PBEsol ΔSCF on r2SCAN+rVV10 geometries gives a C atom (bonded to 3 H and C; one of 2 alike) of intact adsorbed iPrOH on fluorine-terminated m-HfO2(001) with a bridging F density of 7.6 nm⁻² (coverage 0.95 per nm²) (remark: not checked against measurements; one of several forms of this termination; the surface is metastable, as it has a lower form) a carbon 1s binding-energy shift relative to gas-phase (CH3)2CHOH C bonded to 3 H and C, averaged over 2 such atoms of -0.17 eV. r2SCAN ΔSCF on r2SCAN+rVV10 geometries gives a C atom (in C2H9N2Si; bonded to 3 H and N; one of 2 alike) of the adsorbed product of the step O-SiH(NMe2)2* + NH3 → O-SiH(NH2)(NMe2)* + HNMe2 (earlier: SiH(NMe2)3 binds at O-H and loses NMe2 as HNMe2) on hydroxylated α-cristobalite SiO2(101) (single silanols, 4.9 OH/nm²) (coverage 0.61 per nm²) (remark: not checked against measurements; the product may have lower forms) a ΔBE(C 1s) vs. C bonded to 3 H and N in SiH(NMe2)3(g) of 0.00 eV, an initial-state C 1s CLS (ref.: C bonded to 3 H and N in gas-phase TDMAS, SiH(NMe2)3) of 0.60 eV and a screening contribution to the C 1s binding-energy shift relative to C bonded to 3 H and N in tris(dimethylamino)silane vapour of -0.60 eV. PBEsol ΔSCF on r2SCAN+rVV10 geometries gives a C atom (bonded to H and 2 C; one of 3 alike) of intact adsorbed benzaldehyde on clean (100) surface of TiN (coverage 0.86 per nm²) (remark: not checked against measurements) a core-level C 1s binding-energy shift (relative to C bonded to H and 2 C in gaseous benzaldehyde, a mean over 3 such atoms, after adding the adsorbate-free surface's work function) of -3.24 eV. HSE06 ΔSCF on r2SCAN+rVV10 geometries predicts that a C atom (in a molecule with no bond to the surface; bonded to 3 H and C; one of 4 alike) of intact adsorbed Zr(NEtMe)4 on β-Si3N4(0001) surface with 6.0 NH2 and 6.0 NH groups per nm² (coverage 0.67 per nm²) (remark: not checked against measurements) has a C 1s binding energy shift vs. C bonded to 3 H and C in gas-phase TEMAZ of -0.80 eV.